DFT results

Calculations on vacancy-mediated Au diffusion in WC [P-6m2] (on the C sublattice, in a pair with one C vacancy) with RPBE on r²SCAN geometries (remark: the same calculation in r2SCAN missed its lab check; an upper bound) yield an activation energy of diffusion at a fixed vacancy concentration of 2.96 eV.
Calculations on vacancy-mediated Ru diffusion in AlIr [Pm-3m] (on the Ir sublattice, in a pair with one Ir vacancy) with RPBE on r²SCAN geometries (remark: the same calculation in r2SCAN missed its lab check; an upper bound) yield an activation energy of diffusion at a fixed vacancy concentration of 4.81 eV.
With r²SCAN, we obtain for vacancy-mediated Cr diffusion in V2N [P-31m] (substituting for V, as a complex with a vacant V site) (remark: this method missed its lab check) an activation energy of diffusion at a fixed vacancy concentration of 2.25 eV.
With optB86b-vdW on r²SCAN geometries, we obtain for vacancy-mediated Li diffusion in IrO2 [P42/mnm] (on the Ir sublattice, in a pair with one Ir vacancy) (remark: the same calculation in r2SCAN missed its lab check; a structure wasn't relaxed in its final electronic state) an activation energy of diffusion at a fixed vacancy concentration of 4.16 eV.
Calculations on vacancy-mediated Os diffusion in HfB2 [P6/mmm] (on the Hf sublattice, in a pair with one Hf vacancy) with RPBE on r²SCAN geometries (remark: the same calculation in r2SCAN missed its lab check; may not be converged with the cell's size; an upper bound) yield an activation energy of diffusion at a fixed vacancy concentration of 4.54 eV.
With r²SCAN, we obtain for vacancy-mediated Ge diffusion in TiSi [Pnma] (on the Si site, paired with a V_Si, axes b < c < a) (remark: this method missed its lab check) an activation energy of diffusion at a fixed vacancy concentration of 2.96 eV.
With r²SCAN, we obtain for vacancy-mediated Sc diffusion in TaSi2 [P6222] (on the Ta sublattice, in a pair with one Ta vacancy) (remark: this method missed its lab check; an upper bound) an activation energy of diffusion at a fixed vacancy concentration of 5.72 eV.
With r²SCAN, we obtain for vacancy-mediated Ga diffusion in TaN [P-62m] (on the Ta sublattice, in a pair with one Ta vacancy) (remark: this method missed its lab check; may not be converged with the cell's size) an activation energy of diffusion at a fixed vacancy concentration of 4.54 eV.
Calculations on vacancy-mediated Sc diffusion in NbB2 [P6/mmm] (on the Nb sublattice, in a pair with one Nb vacancy) with optB86b-vdW on r²SCAN geometries (remark: the same calculation in r2SCAN missed its lab check) yield an activation energy of diffusion at a fixed vacancy concentration of 6.12 eV.
With RPBE on r²SCAN geometries, we obtain for Rh migration by the vacancy mechanism in MoP [P-6m2] (on P's site, paired with a vacancy of P) (remark: the same calculation in r2SCAN missed its lab check; an upper bound) an activation energy of diffusion at a fixed vacancy concentration of 1.43 eV.
With RPBE on r²SCAN geometries, we obtain for vacancy-mediated Ga diffusion in NbSi2 [P6222] (on the Si sublattice, in a pair with one Si vacancy) (remark: the same calculation in r2SCAN missed its lab check) an activation energy of diffusion at a fixed vacancy concentration of 0.69 eV.
With optB86b-vdW on r²SCAN geometries, we obtain for vacancy-mediated Ir diffusion in Ti5Si3 [P63/mcm] (on the Ti sublattice, in a pair with one Ti vacancy) (remark: the same calculation in r2SCAN missed its lab check) an activation energy of diffusion at a fixed vacancy concentration of 2.62 eV.
With RPBE on r²SCAN geometries, we obtain for vacancy-mediated Al diffusion in HfC [Fm-3m] (on the C sublattice, in a pair with one C vacancy) (remark: the same calculation in r2SCAN missed its lab check) an activation energy of diffusion at a fixed vacancy concentration of 2.63 eV.
With r²SCAN, we obtain for vacancy-mediated Ir diffusion in ZrC [Fm-3m] (on the C sublattice, in a pair with one C vacancy) (remark: this method missed its lab check) an activation energy of diffusion at a fixed vacancy concentration of 2.45 eV.
With optB86b-vdW on r²SCAN geometries, we obtain for vacancy-mediated Ge diffusion in AlMo3 [Pm-3n] (initial configuration Ge on Mo site plus V(Mo), ground-state pair has Ge shifted to the Al site) (remark: the same calculation in r2SCAN missed its lab check; an upper bound) an activation energy of diffusion at a fixed vacancy concentration of 1.64 eV.
Calculations on vacancy-mediated Sc diffusion in Ni2Si [Pnma] (substitutional on the Ni site, paired with a Ni vacancy, b < a < c setting) with optB86b-vdW on r²SCAN geometries (remark: the same calculation in r2SCAN missed its lab check) yield an activation energy of diffusion at a fixed vacancy concentration of 1.50 eV.
Calculations on vacancy-mediated Cr diffusion in TiRu [Pm-3m] (on the Ru sublattice, in a pair with one Ru vacancy) with RPBE on r²SCAN geometries (remark: the same calculation in r2SCAN missed its lab check; an upper bound) yield an activation energy of diffusion at a fixed vacancy concentration of 3.97 eV.
With r²SCAN, we obtain for vacancy-mediated Zn diffusion in AlTa2C [P63/mmc] (on the Al sublattice, in a pair with one Al vacancy) (remark: this method missed its lab check) an activation energy of diffusion at a fixed vacancy concentration of 0.73 eV.
Calculations on Ca migration by the vacancy mechanism in Ti2CN [I41/amd] (an ordered alloy, on Ti's site, paired with a vacancy of Ti) with r²SCAN (remark: this method missed its lab check) yield an activation energy of diffusion at a fixed vacancy concentration of 4.38 eV.
With optB86b-vdW on r²SCAN geometries, we obtain for vacancy-mediated Pd diffusion in RhSi [Pnma] (substitutional on the Si site, paired with a Si vacancy, b < a < c setting) (remark: the same calculation in r2SCAN missed its lab check) an activation energy of diffusion at a fixed vacancy concentration of 0.23 eV.
With RPBE on r²SCAN geometries, we obtain for vacancy-mediated Sc diffusion in AlOs [Pm-3m] (initial configuration Sc on Os site plus V(Os), ground-state pair has Sc shifted to the Al site) (remark: the same calculation in r2SCAN missed its lab check; an upper bound) an activation energy of diffusion at a fixed vacancy concentration of 2.53 eV.
With PBEsol on r²SCAN geometries, we obtain for vacancy-mediated Mo diffusion in ZrSi2 [Cmcm] (substitutional on the Zr site, bound to V_Zr, lattice parameters c < a < b) (remark: the same calculation in r2SCAN missed its lab check; an upper bound) an activation energy of diffusion at a fixed vacancy concentration of 4.56 eV.
Calculations on vacancy-mediated Sb diffusion in Al2Pt [Fm-3m] (on the Al sublattice, in a pair with one Al vacancy) with PBEsol on r²SCAN geometries (remark: the same calculation in r2SCAN missed its lab check) yield an activation energy of diffusion at a fixed vacancy concentration of 0.93 eV.
Calculations on vacancy-mediated Ge diffusion in VN [P-6m2] (on the N sublattice, in a pair with one N vacancy) with PBEsol on r²SCAN geometries (remark: the same calculation in r2SCAN missed its lab check; a structure wasn't relaxed in its final electronic state) yield an activation energy of diffusion at a fixed vacancy concentration of 3.16 eV.
Calculations on Cr migration by the vacancy mechanism in MoC [P-6m2] (on Mo's site, paired with a vacancy of Mo) with optB86b-vdW on r²SCAN geometries (remark: the same calculation in r2SCAN missed its lab check) yield an activation energy of diffusion at a fixed vacancy concentration of 3.03 eV.
Calculations on vacancy-mediated Cr diffusion in IrSi [Pnma] (substitutional on the Ir site, paired with an Ir vacancy, b < a < c setting) with RPBE on r²SCAN geometries (remark: the same calculation in r2SCAN missed its lab check) yield an activation energy of diffusion at a fixed vacancy concentration of 2.71 eV.
Calculations on Cd migration by the vacancy mechanism in RhAl [Pm-3m] (on Rh's site, paired with a vacancy of Rh) with RPBE on r²SCAN geometries (remark: the same calculation in r2SCAN missed its lab check; may not be converged with the cell's size; an upper bound) yield an activation energy of diffusion at a fixed vacancy concentration of 2.91 eV.
Calculations on vacancy-mediated Pd diffusion in HfN [Fm-3m] (on the Hf sublattice, in a pair with one Hf vacancy) with r²SCAN (remark: this method missed its lab check) yield an activation energy of diffusion at a fixed vacancy concentration of 3.04 eV.